[r2SCAN+SOC] MgTiF₆ in #148, holes (remark: The holes are so heavy that they may hop rather than move in bands, which the calculation assumes): Seebeck coefficient (1e+18 cm⁻³ doping, 300 K) = 844 μV K⁻¹, Seebeck coefficient (1e+19 cm⁻³ doping, 300 K) = 646 μV K⁻¹, Seebeck coefficient (1e+20 cm⁻³ doping, 300 K) = 448 μV K⁻¹, Seebeck coefficient (1e+21 cm⁻³ doping, 300 K) = 254 μV K⁻¹